Calculated properties

formula; case; theory; remark; reactive adsorption energy relative to the gas-phase molecule (negative = exothermic) [eV]
acetic acid adsorbed on AlN(0001), with OH on three in four of the top Al atoms and H2O on the rest; coverage 1.00 per nm², reacted: split into C2H3O2 (on Al) and H (on O), 1 O-H bond opened; HSE06-D3//r2SCAN+rVV10; "not checked against measurements; the slab has an unscreened polarization field; the surface is metastable, as it has a lower form; other products may be lower"; -1.07
MoO₂Cl₂/fluorinated rutile-GeO₂(110) (F_t 5.6 nm⁻², F_br 5.6 nm⁻²); coverage 0.93 per nm², reacted: MoO2FCl2 (with F from the surface, on Ge); rev-vdW-DF2//r2SCAN+rVV10; "not checked against measurements; depends on the slab's thickness; other products may be lower"; -0.44
SiMe3Cl adsorbed on GaAs(110), with one OH on each top Ga and one H on each top As; coverage 0.74 per nm², reacted: split into SiC3H9 (on O) and Cl (on Ga), 1 Si-Cl bond opened; HSE06-D3//r2SCAN+rVV10; "not checked against measurements; the surface is metastable, as it has a lower form; other products may be lower"; -1.50
adsorbed (CH3)3Ga on a bare GaSb(110) surface; coverage 0.63 per nm², reacted: split into GaC2H6 (on Sb) and CH3 (on Ga), 1 Ga-C bond opened; ωB97M-V//r2SCAN+rVV10; "the same calculation in r2SCAN+rVV10 missed its lab check; other products may be lower"; -1.35
SiH₂Cl₂ adsorbate on a bare m-WO₃(001) slab; coverage 0.92 per nm², reacted: split into SiHCl2 (on O) and OH (with O from the surface, unbound), 1 Si-H bond opened; RPBE-D3//r2SCAN+rVV10; "not checked against measurements; other products may be lower"; -1.35
MoF6 adsorbed on Si0.5Ge0.5(100), with OH on each dimer's Si and H on its Ge, on alternate sides of the row; coverage 0.82 per nm², reacted: split into MoF5 (on Ge) and F (on Si), 1 Mo-F bond opened; RPBE-D3//r2SCAN+rVV10; "not checked against measurements; one random arrangement of the alloy; other products may be lower"; -0.90
HCOOH adsorbed at a hydroxylated wurtzite ZnO(0001) surface bearing 5.6 OH in bridging sites per nm²; coverage 0.92 per nm², reacted: split into OH (on Zn) and CHO (on O and Zn), 1 C-O bond opened; r2SCAN+rVV10; "not checked against measurements; the slab has an unscreened polarization field; other products may be lower"; -2.20
ClF₃ at the mono-Cl-terminated Si(111) surface, one Cl per topmost Si; coverage 0.87 per nm², reacted: split into Cl (on Si), 2 × F (on Si) and SiFCl2 (with Cl2Si from the surface, unbound), 3 Cl-F bonds opened; rev-vdW-DF2//r2SCAN+rVV10; "not checked against measurements; other products may be lower"; -8.53
Hf(NMe2)4 adsorbed on amorphous Ta2O5 with 4.7 OH per nm²; coverage 0.79 per nm², reacted: HfC8H26N4 (with H2 from the surface, on O); ωB97M-V//r2SCAN+rVV10; "not checked against measurements; one small patch, and a learned potential made the glass; the surface is metastable, as it has a lower form; other products may be lower"; -4.54
MoCl₅ adsorbed on GaN(0001) with OH on 3/4 of the top Ga atoms and H₂O on the remaining 1/4; coverage 0.95 per nm², reacted: split into MoOCl4 (with O from the surface, unbound) and Cl (on Ga), 1 Mo-Cl bond opened; rev-vdW-DF2//r2SCAN+rVV10; "not checked against measurements; the slab has an unscreened polarization field; the surface is metastable, as it has a lower form; other products may be lower"; -2.08
HCOOH adsorbed on fluorinated bixbyite In2O3(111), with 3.4 bridging F per nm²; coverage 0.56 per nm², reacted: split into CHO2 (on In) and H (on O), 1 O-H bond opened; RPBE-D3//r2SCAN+rVV10; "not checked against measurements; other products may be lower"; -1.32
Pt(MeCp)Me3 adsorbed on bare β-Si3N4(0001); coverage 0.67 per nm², reacted: split into PtC9H15 (on N and Si) and H (on N), 3 Pt-C and 1 C-H bonds opened; RPBE-D3//r2SCAN+rVV10; "not checked against measurements; the surface is metastable, as it has a lower form; other products may be lower"; -6.61
WF₆ adsorbed on hydroxylated monoclinic ZrO₂(001) with 7.5 × 10¹⁴ bridging OH per cm²; coverage 0.93 per nm², reacted: split into WOF5 (with O from the surface, on Zr) and F (on Zr), 1 W-F bond opened; rev-vdW-DF2//r2SCAN+rVV10; "not checked against measurements; other products may be lower"; -1.69
GaMe3 adsorbed on Ge(100)-(2×1), with one SH and one H on each dimer, and every SH on the same side of the row; coverage 0.78 per nm², reacted: split into GaC2H7S (with SH from the surface, unbound) and CH3 (on Ge), 1 Ga-C bond opened; rev-vdW-DF2//r2SCAN+rVV10; "not checked against measurements; other products may be lower"; -0.88
HBr adsorbed on hydroxylated MgO(111), with 13.1 bridging OH per nm²; coverage 1.09 per nm², reacted: split into Br (unbound) and H (on O), 1 Br-H bond opened; rev-vdW-DF2//r2SCAN+rVV10; "not checked against measurements; other products may be lower"; -1.19
SiMe3Cl adsorbed on hydroxylated α-Al2O3(0001), with 5.1 terminal OH and 5.1 bridging OH per nm²; coverage 0.73 per nm², reacted: split into SiC3H9 (on O) and Cl (on Al), 1 Si-Cl bond opened; rev-vdW-DF2//r2SCAN+rVV10; "not checked against measurements; other products may be lower"; -1.36
WCl5 adsorbed on bare monoclinic HfO2(001); coverage 0.95 per nm², reacted: split into WCl4 (on Hf and O) and Cl (on Hf), 1 W-Cl bond opened; ωB97M-V//r2SCAN+rVV10; "not checked against measurements; the surface is metastable, as it has a lower form; other products may be lower"; -5.13
MoCl₅ on the bare (110) surface of rutile TiO₂; coverage 0.87 per nm², reacted: split into MoCl3 (on O and Ti) and 2 × Cl (on Ti), 2 Mo-Cl bonds opened; RPBE-D3//r2SCAN+rVV10; "not checked against measurements; depends on the slab's thickness; other products may be lower"; -2.64
PH3 adsorbed on bare Ru(10-10); coverage 1.09 per nm², reacted: split into PH (on Ru) and 2 × H (on Ru), 2 P-H bonds opened; rev-vdW-DF2; "the same calculation in r2SCAN+rVV10 missed its lab check; other products may be lower"; -3.69
SiF₄ on the bare Y₂O₃(111) surface, bixbyite structure; coverage 0.52 per nm², reacted: split into SiF3 (on O and Y) and F (on Y), 1 Si-F bond opened; RPBE-D3//r2SCAN+rVV10; "not checked against measurements; other products may be lower"; -2.54
cobalt precursor CCTBA adsorbed on a clean platinum (111) surface; coverage 0.94 per nm², reacted: split into Co2C12H9O6 (on Pt) and H (on Pt), 2 Co-C and 1 C-H bonds opened; vdW-DF2; "the same calculation in r2SCAN+rVV10 missed its lab check; other products may be lower"; -2.74
SiHCl₃ on unpassivated hexagonal La₂O₃(0001); coverage 0.83 per nm², reacted: split into SiHCl2 (on La and O) and Cl (on La), 1 Si-Cl bond opened; RPBE-D3//r2SCAN+rVV10; "not checked against measurements; other products may be lower"; -2.02
ClF₃ on W(110) precovered with 0.5 ML O in threefold hollow sites, (2×1) cell; coverage 0.88 per nm², reacted: split into Cl (on W) and 3 × F (on W), 3 Cl-F bonds opened; rev-vdW-DF2; not checked against measurements; -11.10
F2 adsorbed on bare Pd(111); coverage 0.95 per nm², reacted: split into 2 × F (on Pd), 1 F-F bond opened; rev-vdW-DF2; the same calculation in r2SCAN+rVV10 missed its lab check; -4.33